Simulation summary

formula & symmetry & method & electrons per atom (filled shells, Sn 5s) & band centre from the Fermi level (filled shells, Sn 5s) [eV] & electrons per atom (filled shells, Sn 5p) & band centre from the Fermi level (filled shells, Sn 5p) [eV] \\
\hline
La2MgPt3Sn4 & P-4m2 & r2SCAN & 1.4 & -7.87 & 2.9 & -3.09 \\